First-principles data

Crystal & Case & Method & Remark & Shortest bond length Si-Ni [Å] & Longest bond length Si-Ni [Å] & Bond length Si-Si [Å] & Bond length Si-C (to the adsorbate) [Å] \\
\hline
bare (010) surface of NiSi (space group Pnma, b < a and b < c) & surface Si atom (bonded to 4 Ni and Si, and to C of the adsorbate; 0.1 Å above the adsorbate-free surface's top heavy atom) beside reacted CF3COOH (split into OH (on Si) and C2F3O (on Ni and Si)), coverage 0.89 per nm² & r2SCAN+rVV10 & the thin slab distorts; the surface is metastable, as it has a lower form; other products may be lower & 2.24 & 2.53 & 2.56 & 1.86 \\